DFT results

With N12, we obtain for Ca2 Li1 O6 Ru1 (#87) a cell volume per atom of 10.9 Å^3/atom.